{"formula": "zinc monoxide", "case": "interstitial Si (Si(i)) diffusion, path: the lowest for long-range travel within one plane, charge +4", "xc": "HSE06 hybrid DFT", "remark": "not checked against measurements", "migration energy barrier [eV]": 2.43}
{"formula": "initially clean monoclinic ZrO2(-111) with 6.8 HCl per nm² adsorbed", "case": "removal of one surface atom as ZrCl4(g), 1.33 nm² cell", "xc": "RPBE//r2SCAN+rVV10", "remark": "not checked against measurements; a rebuilt layer, which a real surface needn't reach; an upper bound", "energy of removal at the most favourable site found, using surface ligands where any are needed [eV]": 1.12}
{"formula": "fluorinated rutile SnO2(110) surface (4.7 terminal and 4.7 bridging F per nm²) after adsorption of 3.1 HF per nm²", "case": "removal of one surface atom as H2O(g), 1.29 nm² cell", "xc": "rev-vdW-DF2//r2SCAN+rVV10", "remark": "not checked against measurements; a rebuilt layer, which a real surface needn't reach; an upper bound; sensitive to the slab's thickness", "energy of removal at the most favourable site found, using surface ligands where any are needed [eV]": 1.89}
{"formula": "gaseous Te(iPr)Cl", "case": "name: chloro(isopropyl)tellurium", "xc": "ωB97M-V without VV10//ωB97X-D3(BJ)", "dipole moment [D]": 2.80}
{"formula": "AlN(10-10) passivated with one NH2 group on every outermost Al and one H atom on every outermost N", "case": "band of the C-H stretch of CH3 bonded to N (the 3rd highest in wavenumber of 3 such; one mode per cell) at the reacting site after the step N-H* + Hf(NMe2)4 → N-Hf(NMe2)3* + HNMe2, 0.9 nm² cell", "xc": "rev-vdW-DF2", "remark": "the product may have lower forms", "ω_harm [cm-1]": 2807}
{"formula": "Al vacancy on Al-terminated L12 Al3Sc(210)", "case": "ideal cut, lowest-energy termination", "xc": "RPBE", "remark": "the same calculation in r2SCAN missed its lab check on pure metals' adatoms; its lowest form is 2 × Al vacancy plus Al adatom; a lower form of the defect may exist; uses lower magnetic states in which it wasn't relaxed; this ideal face wouldn't be stable in equilibrium", "diffusion barrier Em along [001] [eV]": 0.50, "TS energy along [001] relative to the unreconstructed defect [eV]": 0.50}
{"formula": "Ru-site Rh in amorphous Ru50Zr50", "case": "mean over sites", "xc": "PBEsol on r2SCAN geometries", "remark": "not checked against measurements; a learned potential made the glass", "E_f of the substitutional defect relative to bulk Rh and bulk Ru [eV]": -0.76}
{"formula": "clean Si(001)-(2×1) apart from the reaction site", "case": "reaction PCl2* → PCl* + Cl* (decomposition of an adsorbed fragment; the group's Cl moves to a surface Si atom that is two bonds from its site, and its P atom bonds to a surface Si atom that is two bonds from its site) at the two atoms of one dimer (Si-PCl2 and Si-Cl), 2.36 nm² cell", "xc": "rev-vdW-DF2//r2SCAN+rVV10", "remark": "r2SCAN+rVV10 missed its lab check on barriers; a bare dimer is flat rather than buckled in some state", "activation energy [eV]": 0.18, "backward reaction barrier [eV]": 0.87}
{"formula": "gas-phase reaction SiH3(NMe2) + HF → SiH3F + HNMe2", "xc": "ωB97M-V//PBE0-D3(BJ)", "remark": "not checked against measurements", "enthalpy of reaction at 298 K [kJ mol⁻¹]": -76.4, "Gibbs free energy of reaction at 298 K and 1 bar [kJ mol⁻¹]": -79, "Gibbs free energy of reaction at 500 K and 1 bar [kJ mol⁻¹]": -81, "Gibbs free energy of reaction at 700 K and 1 bar [kJ mol⁻¹]": -82}
{"formula": "gaseous GeMe2(vinyl)", "case": "name: dimethyl(vinyl)germanium", "xc": "binary-encounter-Bethe (BEB) theory on Hartree-Fock orbitals with an ωB97M-V threshold", "remark": "not checked against measurements", "total cross section for ionization by electron impact at 50 eV [Å²]": 14.0, "total cross section for ionization by electron impact at 70 eV [Å²]": 14.5, "total cross section for ionization by electron impact at 100 eV [Å²]": 13.8, "total cross section for ionization by electron impact at 200 eV [Å²]": 10.6, "total cross section for ionization by electron impact at 500 eV [Å²]": 6.08, "total cross section for ionization by electron impact at 1000 eV [Å²]": 3.65}
{"formula": "gas-phase DI channel e⁻ + BOI → 2e⁻ + BI⁺ + O", "xc": "B2GP-PLYP-D3(BJ)//ωB97X-D3(BJ)", "remark": "not checked against measurements", "thermochemical threshold at 0 K [eV]": 17.63}
{"formula": "Hf0.5Zr0.5O2 in the monoclinic P21/c phase", "case": "clamped to the polar phase's (001) plane at +1% biaxial strain, in its own lowest orientation, one quasi-random Hf16Zr16O64 cell", "xc": "DFT (PBEsol)", "remark": "not checked against measurements", "smallest of the three pseudocubic lattice parameters [Å]": 5.085, "intermediate-length cell edge in the pseudocubic setting [Å]": 5.231, "longest cell edge in the pseudocubic setting [Å]": 5.295}
{"formula": "Al2O3/Al0.25Ga0.75N(0001) stack", "case": "Al atom (bonded to 3 O at 1.73 to 1.79 Å; 1.9 Å from the defect's centre; 4.6 Å into the amorphous Al2O3 from the interface at the Ga face (0001) of Al0.25Ga0.75N) at an O vacancy (charge +1; spin moment 1 μB; 4.8 Å into the amorphous Al2O3 from the interface at the Ga face (0001) of Al0.25Ga0.75N) in a stack", "xc": "r2SCAN ΔSCF on HSE06 geometries", "remark": "atoms' shifts narrowly missed their lab check; one small model of the interface; the glass has partly ordered; the mean of any spin-split line; atoms move off their sites; the frozen core made Al's shifts 12% off in test molecules; includes this model's interface dipole", "Al 2p CLS vs. the mean BE in the defect-free Al0.25Ga0.75N interior [eV]": 1.31}
{"formula": "4H-carborundum", "sg": "No. 186", "case": "Mn(Si) defect, 4H polytype, quasi-cubic (k) Si site, charge -2, 5 unpaired electrons, no free-carrier scattering, 1e20 defects/cm³, averaged over directions", "xc": "HSE06 (partly with r2SCAN force constants) + T-matrix and Boltzmann transport", "remark": "the same calculation in r2SCAN missed its lab check on dopants that give free carriers; the defect's scattering is probably a little low; leaves out scattering by the defect's spin or reorientation", "lattice thermal conductivity at room temperature with defect scattering from force-constant changes only [W/m·K]": 290}
{"formula": "P21/c HfO2 with 6.25% of the cations replaced by Pb, charge-balanced by O vacancies at 3.12% site concentration", "case": "stress-free, one quasi-random Hf30Pb2O62 cell", "xc": "r2SCAN+rVV10", "remark": "not checked against measurements", "arithmetic mean of the Voigt and Reuss bulk moduli [GPa]": 190, "modulus of rigidity (Hill average) [GPa]": 90}
{"formula": "rutile TiO2 codoped with 1 Al_Ti and 1 Ta_Ti per 8 f.u.", "case": "lowest arrangement found, (110) film clamped to the lattice of IrO2, space group Cm, the ideal rutile cell's axes a ≤ b", "xc": "DFT-LDA", "remark": "the same calculation in PBEsol on the r2SCAN+rVV10 structure missed its lab check; for one orientation of the dopants", "electronic dielectric constant along a": 6.68, "bb component of the electronic dielectric tensor": 6.68, "electronic (ion-clamped) permittivity along c": 7.20}
{"formula": "gas-phase ion-pair formation e⁻ + GaMe(nPr) → Ga(nPr)⁺ + CH3⁻ + e⁻", "xc": "r2SCAN-D4//ωB97X-D3(BJ)", "remark": "not checked against measurements", "thermochemical threshold at 0 K [eV]": 8.76}
{"formula": "the gas-phase dissociative electron attachment e⁻ + ZrOCl2 → ZrCl2 + O⁻", "xc": "B2GP-PLYP-D3(BJ)//ωB97X-D3(BJ)", "remark": "not checked against measurements", "thermochemical threshold at 0 K [eV]": 6.32}
{"formula": "vitreous InGaZnO4", "case": "one H2 molecule, at one cell's bottleneck, in a ring of 2 Ga, 1 In, 1 Zn and 4 O atoms, centred 1.75 Å from the nearest atom of the undisturbed glass, closest contact H to O 1.88 Å", "xc": "PBE0-D3(BJ) on r2SCAN+rVV10 geometries", "remark": "not checked against measurements; a learned potential made the glass; for the intact gas, which may also react with the glass; a lower path may be missing", "permeation energy barrier ΔE_perm (top of the easiest pathway through the glass, with the free gas as zero) [eV]": 1.75, "migration energy Em (deepest site to the peak of the lowest-barrier path across the glass) [eV]": 1.59}
{"formula": "reaction MoO2Br2(g) + 3/2 N2H4(g) → Mo(s) + 3/2 N2(g) + 2 HBr(g) + 2 H2O(g)", "xc": "ωB97M-V with measured sublimation enthalpies", "remark": "this method missed its lab check", "ΔH(298 K) of reaction [eV]": -2.27}
{"formula": "a free-standing (001) film of 6 cation layers cut from monoclinic (P21/c) HfO2", "case": "2×1 cell, bare, doped with 2 Al for Hf and 1 O vacancy per 53 Å² cell, dopants in the second cation layer", "xc": "r2SCAN on r2SCAN+rVV10 geometries", "remark": "the same calculation in r2SCAN+rVV10 missed its lab check", "E_seg (referenced to the film center, negative if favorable) [eV per Al]": -0.363}
{"formula": "beta-trisilicon tetranitride", "case": "Al(Si)–Vac(N) center, in its lowest form at each charge", "xc": "HSE06 hybrid DFT", "remark": "the supercell may bias an open shell's anisotropy; not checked against measurements", "min eig(Pij), elastic dipole tensor, q = -1, EF − E_VBM = 0 (positive for expansion) [eV]": -4.7, "middle eigenvalue of the elastic dipole tensor, charge state -1, EF at the valence band maximum (positive for lattice expansion) [eV]": 4.0, "largest principal value of the elastic dipole tensor in charge state -1 with the Fermi level at the VBM (positive for lattice expansion) [eV]": 9.5}
{"formula": "Ba-doped rock-salt MgO (1 Ba replacing Mg in 16 formula units)", "case": "stress-free, space group Im-3m, pseudocubic axes a ≤ b ≤ c", "xc": "PBEsol on r2SCAN+rVV10 geometries", "remark": "not checked against measurements", "mean Born dynamical charge of magnesium in the a direction [e]": 2.01, "average Born effective charge of Mg along the b axis [e]": 2.01, "mean Z*cc(Mg) [e]": 2.01, "mean Born dynamical charge of barium in the a direction [e]": 2.64, "average Born effective charge of Ba along the b axis [e]": 2.64, "mean Z*cc(Ba) [e]": 2.64}
{"formula": "amorphous SiBCN with 8% H (modelled as Si28B24N54C8H10)", "case": "one CO2 molecule, at one cell's lowest site, centred 3.12 Å from the nearest atom of the undisturbed glass, closest contact O to H 2.53 Å, at rest", "xc": "r2SCAN+rVV10", "remark": "the glass is a bond-switching model; for the intact gas, which may also react with the glass", "7th highest harmonic vibrational wavenumber of the guest in the rigid glass [cm-1]": 80, "8th highest harmonic vibrational wavenumber of the guest in the rigid glass [cm-1]": 50, "9th highest harmonic vibrational wavenumber of the guest in the rigid glass [cm-1]": 50}
{"formula": "Ru2Al3", "sg": "I4/mmm", "case": "randomly placed Al atoms on Ru sites, 3.0 per 100 lattice sites, or 8% of the Ru sites, atoms at rest, averaged over directions", "xc": "PBEsol + Kubo-Greenwood", "remark": "not checked against measurements; over 15% unsure, as the sampled cells differ", "residual resistivity ρ0 [μΩ-cm]": 101, "ratio of residual resistivity ρ0 to defect content [μΩ cm per % of sites]": 34}
{"formula": "bare Ru(0001)", "case": "butanethiol adsorbed, 1.01 nm² cell", "xc": "RPBE//r2SCAN+rVV10", "remark": "not checked against measurements", "adsorption energy for molecular (undissociated) adsorption, negative if favourable [eV]": -0.41}
{"formula": "amorphous 1:2:1 indium-gallium-zinc oxide", "case": "Ga atom (neighbours O at 1.89, 1.91, 1.91, 1.93 and 2.08 Å; nearest metal Ga at 2.81 Å; 4.93 Å from the defect) at an O vacancy (charge +1; the missing O was bonded to 1 In, 1 Ga and 1 Zn; nearest metals Ga at 1.9 Å, Zn at 2.3 Å, In at 2.5 Å, Ga at 3.2 Å and Zn at 3.2 Å)", "xc": "HSE06 on r2SCAN geometries", "remark": "not checked against measurements; a learned potential made the glass; this method's Ga and In couplings were 30 to 70% too small in two measured radicals; the isotropic part lacks core polarization; this form is never the stable one in HSE06", "isotropic hyperfine coupling a_iso of gallium-69 [MHz]": 84.0, "principal value of A(⁶⁹Ga) with the smallest magnitude [MHz]": 81.0, "⁶⁹Ga hyperfine coupling Ayy (intermediate-magnitude principal value) [MHz]": 81.0, "principal ⁶⁹Ga hyperfine coupling constant of largest magnitude [MHz]": 90.0}
{"formula": "cleavage of hydrogen from surface-bound SiH3, with SiH2 and H both staying adsorbed, on Mo5Si3(110) terminated by silicon", "xc": "optB88-vdW//rev-vdW-DF2", "remark": "not checked against measurements", "ΔE_rxn (species adsorbed separately) [eV]": 0.00}
{"formula": "perovskite SrTiO3 with 4 Ba for Sr in 8 formula units", "case": "one quasi-random cell, (001) film clamped to the lattice of LaNiO3, space group P42mc, pseudocubic axes a ≤ b, single domain at 0 K and fixed strain", "xc": "DFT-LDA", "remark": "the same calculation in r2SCAN+rVV10 missed its lab check; functionals give different forms of the perovskite cell; for one orientation of the dopants; the cell is polar, so this may be a frozen ferroelectric's response; omits the quantum motion that keeps real SrTiO3 non-polar", "out-of-plane dielectric constant between fields of ±1 MV/cm": 21.2, "through-thickness polarization induced by a 1 MV/cm field (polarity with the weaker response) [μC cm⁻²]": 1.73, "energy stored per unit volume at a through-thickness field of 1 MV/cm of the stiffer polarity [J/cm³]": 0.86}
{"formula": "tetragonal (P42/nmc) HfO2 with La on 6.25% of the cation sites and compensating vacancies on 1.56% of the O sites", "case": "clamped to the polar phase's (111) plane at -3% biaxial strain, in its own lowest orientation, one quasi-random Hf30La2O63 cell", "xc": "DFT-LDA", "remark": "not checked against measurements; the tetragonal cell is distorted, and is tetragonal only on average", "average high-frequency dielectric constant ε∞": 5.17}
{"formula": "gaseous RuHF", "case": "name: fluorohydridoruthenium", "xc": "ωB97X-D3(BJ)", "remark": "a ground state's spin is unsure", "Hirshfeld charge on Ru [e]": 0.53, "Hirshfeld charge on H [e]": -0.18, "Hirshfeld charge on F [e]": -0.35, "Ru Hirshfeld spin population": 3.71, "H Hirshfeld spin population": 0.07, "F Hirshfeld spin population": 0.22}
{"formula": "rock salt Al0.67Sc0.33N with Ge on 6.25% of the cation sites and compensating vacancies on 2.08% of the cation sites", "case": "stress-free, one quasi-random Al28Sc16Ge3N48 cell", "xc": "HSE06 on r2SCAN+rVV10 geometries", "remark": "not checked against measurements", "valence band edge relative to the wurtzite VBM, with levels aligned at the anions [eV]": 0.31, "CBM offset from the wurtzite phase with alignment at the anions [eV]": -0.92}